Calculated properties

At the HSE06+SOC level, monoclinic barium copper sulfide (Ba₂Cu₂S₃) (C2/m, monoclinic) shows a σ/τ (undoped, best-conducting axis, 900 K) of 0.0012 ×10¹⁸ per Ω m s, an undoped σ/τ along the second-best conducting axis at 900 K of 0.00097 ×10¹⁸ per Ω m s and an undoped conductivity-to-relaxation-time ratio in the third most conductive principal direction at 900 K of 0.00074 ×10¹⁸ per Ω m s.